reaction MoF5(g) + 17/12 Si3H8(g) → MoSi2(s) + 1/4 SiF4(g) + 2 SiF2(g) + 17/3 H2(g)
functional: CCSD(T) with measured sublimation enthalpies and rev-vdW-DF2's formation energy of the solid
reaction enthalpy at 298 K: -6.99 eV

RuCl4(gas) + 2 H2O(gas) → Ru(solid) + O2(gas) + 4 HCl(gas)
functional: CCSD(T) with measured sublimation enthalpies
reaction enthalpy at 298 K: 2.10 eV